First-principles data

AgGaScZr (F-43m) was studied in r2SCAN, where its formation energy from the elements equals -0.38 eV/atom.